Calculated properties

Compound & Symmetry & Method & Result \\
\hline
Cs2K3CuAs2 & P63/mmc & r2SCAN+rVV10 & calculated band gap 0.5 eV \\
Rb2YInCl6 & P21/c & r2SCAN+rVV10 shifted to the HSE06 gap & index of refraction at 8° to the a-axis for a wavelength of 589 nm 1.80; refractive index n for 589 nm light polarised almost normal to the a–b plane 1.81; index of refraction along b at a wavelength of 589 nm 1.81 \\